{"formula": "Ag2CuAsO4", "sg": "P1", "xc": "r2SCAN", "remark": "signs depend on the cell's orientation", "electronic contribution to the Pockels coefficient r11 [pm/V]": 24.6, "electronic contribution to the Pockels coefficient r53 [pm/V]": 15.3, "electronic contribution to the Pockels coefficient r62 [pm/V]": 9.29, "electronic contribution to the Pockels coefficient r31 [pm/V]": 16.5, "electronic contribution to the Pockels coefficient r22 [pm/V]": -12.3, "electronic contribution to the Pockels coefficient r42 [pm/V]": -6.21}
{"formula": "Cu2HgS4Si", "sg": "#121", "xc": "r2SCAN", "largest squared electromechanical coupling factor for thickness-shear vibration [%]": 6.5, "maximum effective transverse piezoelectric coefficient e_31,f [C/m²]": 0.59, "maximum piezoelectric energy-harvesting figure of merit (FOM) [GPa]": 3.1}
{"formula": "Cd2HgS3", "sg": "#36", "xc": "r²SCAN+rVV10", "mean on-site interatomic force constant (IFC) for Hg [N/m]": 70, "mean on-site interatomic force constant (IFC) for Cd [N/m]": 97, "mean on-site interatomic force constant (IFC) for S [N/m]": 124}
{"formula": "C2PtRb2", "sg": "#164", "xc": "HSE06 + SOC", "Seebeck coefficient along a at zero doping and T = 900 K [uV/K]": -918, "thermoelectric power of the undoped crystal parallel to the c axis at 900 K [uV/K]": 99}